Calculations on CoHf2P (P21/m) (r2SCAN cell and atomic positions, with c > a > b) with r2SCAN with spin–orbit coupling + Boltzmann transport with a constant mean free path (remark: the same calculation in r2SCAN missed its lab check) yield an ordinary weak-field Hall coefficient at 295 K (negative if electron-like) (averaged over directions) of 0.411 ×10⁻¹⁰ m³/C.
Calculations on a surface Ni atom (bonded to 6 Al and 4 Ni, and to C of the adsorbate; 0.1 Å above the adsorbate-free surface's top heavy atom) beside intact adsorbed Co(CO)3(NO) on bare NiAl(110) (coverage 1.08 per nm²) with RPBE ΔSCF on r2SCAN+rVV10 geometries (remark: its lab check passed, but had no case like this) yield a core-level Ni 2p3/2 binding energy (from the Fermi level, calibrated to one measured line) of 853.17 eV and a core-level Ni 2p3/2 binding-energy shift (relative to the substrate's own line) of 0.30 eV.
With PBEsol + dilute-defect thermodynamics, we obtain for the point defect Al_Zr in Al3Zr (Pm-3m) (remark: not checked against measurements) an effective (Arrhenius) formation energy at 300 °C (stoichiometric crystal) of 1.58 eV, an effective (Arrhenius) formation energy at 300 °C (0.2 at.% excess Al) of 0.56 eV and an effective (Arrhenius) formation energy at 300 °C (0.2 at.% excess Zr) of 2.43 eV.
Calculations on the formation of C* and OH* from CH* and O* on the Pt(111) facet with rev-vdW-DF2 (remark: this method missed its lab check) yield an activation barrier from the separately adsorbed reactants of 1.98 eV.
With DD-PBE0 on HSE06 geometries, we obtain for the (Zn_Si–Cu_i) defect complex in diamond cubic Si (Fd-3m) (charge +1, spin 1, about C3v symmetry, nucleus: Si with 3 Si at 2.35 Å, 1 Zn at 2.55 Å and 1 Cu at 2.58 Å, with the most spin, mean of 3 alike) (remark: the ground state is unsure; probably depends on the cell's size) a net spin on the atom (in its Voronoi cell) of 0.168 electrons.
Calculations on the gas-phase reaction Ru(EtCp)(dmpd) + SiH(NH2)3 → RuH(dmpd) + Si(NH2)3(cyclo[C(CH2CH3)CHCHCHCH]) (second reactant: a molecular model of a hydride on nitride; surface modeled: silicon nitride; dmpd: 2,4-dimethylpentadienyl) with transition-state theory with Eckart tunneling on r2SCAN-D4//ωB97X-D3(BJ) (remark: not checked against measurements; in ωB97M-V at 300 °C it's limited by the products' separation, so only an upper bound; another of the model's groups binds in the highest saddle, which may lie too low) yield a log10 of the rate constant in cm³ molecule⁻¹ s⁻¹ (100 °C, high-pressure limit) of -47.7, a log10 of the rate constant in cm³ molecule⁻¹ s⁻¹ (200 °C, high-pressure limit) of -39.2, a log10 of the rate constant in cm³ molecule⁻¹ s⁻¹ (300 °C, high-pressure limit) of -33.7 and a log10 of the rate constant in cm³ molecule⁻¹ s⁻¹ (400 °C, high-pressure limit) of -30.2.
Calculations on a freestanding 1.91 nm thick membrane with (111) surface orientation, made of Au (Fm-3m) (8 ML thick) with RPBE on rescaled r2SCAN geometries (remark: not checked against measurements) yield an excess energy over the bulk crystal (0 K) of 0.061 eV/atom and an excess energy per nominal surface area (0 K) of 0.51 J/m².
With r2SCAN+rVV10, we obtain for tetrakis(dimethylamido)hafnium adsorbed on a full inhibitor layer of butanethiol (bound by BuSH → C4H9S* + ½ H2; 5.7 per nm²) on clean Ru(0001) (1.57 nm² periodic slab model) (remark: not checked against measurements) a molecular adsorption energy (negative if bound) of -0.58 eV.
Calculations on the third transition state in the aqueous cleavage of the Ti-O bond of Ti(OH)3-OSi(OH)3 (a cluster model of a silicate of Ti) by HCl (3 further explicit waters, etchant at 1 mol/L, its parts already together, a path on which the metal first binds the new group; at this point: Ti-O breaks) with ωB97M-V/SMD//B3LYP-D4 yield a Ti-O Wiberg bond order (bond to the leaving group) of 0.07, an intrinsic atomic orbital charge on the central Ti of 1.42 e and an intrinsic atomic orbital charge on the leaving O of -0.90 e.
With HSE06 (partly with r2SCAN force constants) + T-matrix and Boltzmann transport, we obtain for the point defect Bi_As in ZB AsGa (neutral defects at 1e20 cm⁻³) (remark: the same calculation in r2SCAN missed its lab check) a lattice thermal conductivity at 300 K (with only the defect's mass change) of 27.8 W/(m K) and a lattice thermal conductivity at 300 K (with only the defect's force-constant change) of 39.7 W/(m K).
Calculations on LuGe2 (Cmcm) with PBEsol + Boltzmann transport (remark: the same calculation in r2SCAN missed its lab check) yield a phonon-limited resistivity at 373 K (along a) of 24.7 μΩ cm, a phonon-limited resistivity at 373 K (along b) of 36.0 μΩ cm, a phonon-limited resistivity at 373 K (along c) of 17.0 μΩ cm and a phonon-limited resistivity at 373 K (averaged over directions) of 23.6 μΩ cm.
Calculations on a single gas-phase pair of neutral Sc and Lu atoms (lowest state found, head-on (180° c.m. scattering), c.m. energies) with scalar-relativistic ωB97M-V (remark: not checked against measurements) yield a distance of closest approach (at 1 eV) of 2.162 Å, a distance of closest approach (at 3 eV) of 1.894 Å, a distance of closest approach (at 10 eV) of 1.622 Å, a distance of closest approach (at 30 eV) of 1.353 Å, a distance of closest approach (at 100 eV) of 1.067 Å and a distance of closest approach (at 300 eV) of 0.834 Å.
With ωB97M-V/C-PCM//B3LYP-D4, we obtain for the aqueous cleavage of the Si-O bond of Si(OSiH3)2F-OSiH3 (a cluster model of SiO2) by water (helped by H3PO4) (3 further explicit waters, etchant at 1 mol/L, associative path) (remark: this method missed its lab check) a Gibbs energy barrier at 25 °C (largest rise from the reactants or any minimum reached first) of 77.4 kJ/mol and a log10 of the Eyring rate per bond in s⁻¹ (25 °C, 1 mol/L of etchant) of -0.8.
Calculations on TaCl5/β-Si3N4(0001) with 6.0 OH and 6.0 NH per nm² (non-dissociative adsorption, θ = 0.67 nm⁻²) with RPBE-D3//r2SCAN+rVV10 (remark: not checked against measurements; the surface is metastable, as it has a lower form; a bond of the surface opens) yield an adsorption energy (negative if bound) of -1.13 eV.
With RPBE//rev-vdW-DF2, we obtain for OH(ads) on O-precovered Rh(211) with an O areal density of 7.5 × 10^14 cm⁻² (periodic surface cell of 1.07 square nanometres) (remark: the same calculation in rev-vdW-DF2 missed its lab check on clean surfaces) a formation energy (against H2O(g) and H2(g)) of 0.36 eV and a change in adsorption energy from the clean surface (positive if weaker) of 0.56 eV.
Calculations on the process BeBr(g) + e⁻ → Be⁺(g) + Br(g) + 2e⁻ with B2GP-PLYP-D3(BJ)//ωB97X-D3(BJ) (remark: not checked against measurements) yield a thermochemical threshold energy at 0 K of 12.21 eV.
Calculations on Ga8Rh3Y3 (Immm) (r2SCAN-optimized geometry with lattice parameters a < b < c) with r2SCAN meta-GGA yield a mean Fermi velocity of 4.00 ×10⁵ m/s.
Calculations on *CH3NHCCH2 → *CH2CNHCH2 + *H on the Co/Si-terminated CoSi(100) facet with RPBE//rev-vdW-DF2 yield an activation barrier from the adsorbed reactant of 1.09 eV.
With transition-state theory on RPBE//r2SCAN+rVV10, we obtain for the ligand transfer Cl* + HCOOH → HCOO* + HCl, which hands HCOO to a top Mg atom (originally bonded to 5 Cl) on (10-14) MgCl2 surface (in-plane supercell area: 1.56 nm2) (remark: r2SCAN+rVV10 missed its lab check on barriers; a lower path may exist; the products lie above the transition state) a log10 of the rate of crossing the barrier in s⁻¹ (from the gas at 1 Torr, per free site, 150 °C) of -3.2, a log10 of the rate of crossing the barrier in s⁻¹ (from the gas at 1 Torr, per free site, 250 °C) of -2.4, a log10 of the rate of crossing the barrier in s⁻¹ (from the gas at 1 Torr, per free site, 350 °C) of -1.8, a log10 of the rate constant of crossing the barrier in s⁻¹ (from the adsorbed state, 150 °C) of 3.1, a log10 of the rate constant of crossing the barrier in s⁻¹ (from the adsorbed state, 250 °C) of 4.9 and a log10 of the rate constant of crossing the barrier in s⁻¹ (from the adsorbed state, 350 °C) of 6.2.
With ωB97X-D3(BJ), we obtain for the metathesis reaction Zn(CH3)2 + AlCl3 → Zn(CH3)Cl + Al(CH3)Cl2 in the gas phase a Zn-Cl distance (new bond in the first product) of 2.11 Å, a Zn-Cl Mayer bond order (new bond in the first product) of 1.02, a Hirshfeld charge on the Zn in the first product of 0.51 e, a Al-C distance (new bond in the second product) of 1.93 Å, a Al-C Mayer bond order (new bond in the second product) of 1.13 and a Hirshfeld charge on the Al in the second product of 0.56 e.
With ωB97X-D3(BJ), we obtain for gaseous PhCN⁻ (doublet, anion of: benzonitrile) a C-N bond length of 1.173 Å, a shortest C-C bond length of 1.378 Å, a longest C-C bond length of 1.450 Å and a C-H bond length of 1.095 Å.
With ωB97M-V//ωB97X-D3(BJ), we obtain for the gas-phase dissociation ZnEt(OEt) → Zn(OEt) + C2H5 (remark: not checked against measurements) a bond dissociation energy at 0 K of 2.97 eV.
Calculations on a single gas-phase pair of neutral Mn and Sb atoms (most stable electronic state found, E = 0 for the dissociated atoms) with scalar-relativistic PBE0 (remark: not checked against measurements) yield an interaction energy (0.3 Å apart) of 8100.8 eV, an interaction energy (0.35 Å apart) of 5467.6 eV, an interaction energy (0.4 Å apart) of 3829.3 eV, an interaction energy (0.45 Å apart) of 2770.6 eV, an interaction energy (0.5 Å apart) of 2025.1 eV and an interaction energy (0.6 Å apart) of 1085.9 eV.
Calculations on F trapped at a vacancy of N in TiAlN2 (I41/amd) (F next to 3 Al and 3 Ti, including the vacancy's formation, F taken from HF with release of H2, removed N referred to the pure element) with RPBE on rescaled r2SCAN geometries (remark: not checked against measurements) yield a solution energy (without zero-point energy) of 2.56 eV and a solution energy (with zero-point energy from r2SCAN) of 2.50 eV.
Calculations on the first transition state in the aqueous cleavage of the Si-N bond of Si(OH)3-NHSiH3 (a cluster model of silicon nitride) by water (helped by NH3) (3 further explicit waters, etchant at 1 mol/L, associative path; at this point: Si-O forms) with B3LYP-D4/C-PCM yield a Si-N distance (bond to the leaving group) of 1.718 Å, a magnitude of the imaginary frequency of 111 cm-1, a Si-O distance (forming bond) of 2.254 Å and an angle between the forming bond and the bond to the leaving group of 80 degrees.
With PBEsol with spin–orbit coupling + Landauer transport, we obtain for the fcc Ir(111)/bcc Ta(110)/fcc Ir(111) trilayer with a spacer 2 atomic planes thick (bottom-to-top order, 6:5:6 commensurate interface supercell (surface cells per layer), max. strain 0.9%, layer-to-layer twist of close-packed rows 19°, then 19°, top electrode twinned with respect to the bottom one) (remark: the same calculation in r2SCAN missed its lab check on sharp joins of pure metals; an idealized interface) a specific resistance of 1.41 fΩ m², a mean electron reflection probability of 71.8 % and a Landauer conductance per area of 0.5091 ×10¹⁵ S/m².
Calculations on the reaction Si-CH3 + H2O → Si-OH + CH4 of one molecule with one Si-CH3 bond in OSG (SiCOH) with one methyl group per Si atom (modeled as Si22C22O33H66) (for one 1.83 Å Si–C bond selected for low product energy, attacked Si coordinated by 3 O and 1 C, leaving C by 3 H and 1 Si, at 108°, 111° and 113° to the breaking bond) with r2SCAN+rVV10 (remark: this method missed its lab check on reaction energies; the glass is a bond-switching model) yield a reaction energy (from the free gas and the empty glass, with the by-product removed to the gas, negative if favourable) of -1.42 eV.
With scalar-relativistic PBE0, we obtain for an isolated pair of neutral C and La atoms (lowest electronic state found, relative to the separate atoms) (remark: not checked against measurements) an interaction energy (0.15 Å apart) of 10989.1 eV, an interaction energy (0.2 Å apart) of 6297.3 eV, an interaction energy (0.25 Å apart) of 3880.2 eV, an interaction energy (0.3 Å apart) of 2553.2 eV, an interaction energy (0.35 Å apart) of 1774.9 eV and an interaction energy (0.4 Å apart) of 1275.9 eV.
With ωB97M-V//PBE0-D3(BJ), we obtain for the gas-phase reaction SnCl(OiPr)3 → Sn(OiPr)3 + Cl a bond dissociation enthalpy at 298 K of 373.2 kJ/mol, a Gibbs energy of reaction at 298 K and 1 bar of 335 kJ/mol, a Gibbs energy of reaction at 500 K and 1 bar of 308 kJ/mol and a Gibbs energy of reaction at 700 K and 1 bar of 280 kJ/mol.
Calculations on the gas-phase reaction SnH3(NCO) → SnH3 + NCO with a collision-limit estimate on PBE0-D3(BJ) (remark: not checked against measurements) yield a log10 of an upper bound on the high-pressure rate constant in s⁻¹ (200 °C) of -23.8, a log10 of an upper bound on the high-pressure rate constant in s⁻¹ (300 °C) of -16.6 and a log10 of an upper bound on the high-pressure rate constant in s⁻¹ (400 °C) of -11.6.
With r2SCAN ΔSCF on r2SCAN+rVV10 geometries, we obtain for a B atom (bonded to 3 F, and to O of the surface) of intact adsorbed BF3 on Mo(110)-(2×1) with 0.5 ML of O in threefold hollow sites (θ = 0.89 nm⁻²) (remark: not checked against measurements) a core-level B 1s binding-energy shift (relative to B bonded to 3 F in gaseous BF3, after adding the adsorbate-free surface's work function) of -4.14 eV, an initial-state part of the B 1s shift (relative to B bonded to 3 F in gaseous BF3, after adding the adsorbate-free surface's work function) of -0.80 eV and a final-state (screening) part of the B 1s shift (relative to B bonded to 3 F in gaseous BF3, after adding the adsorbate-free surface's work function) of -3.34 eV.
With scalar-relativistic Hartree-Fock, we obtain for a single gas-phase pair of neutral Cd and Bi atoms (classical trajectories on the repulsive branch of the lowest potential curve found, at the stated c.m. energy) (remark: not checked against measurements) a momentum-transfer cross section (at 100 eV) of 5.97 Å², a momentum-transfer cross section (at 300 eV) of 3.94 Å², a momentum-transfer cross section (at 1000 eV) of 2.28 Å² and a momentum-transfer cross section (at 3000 eV) of 1.27 Å².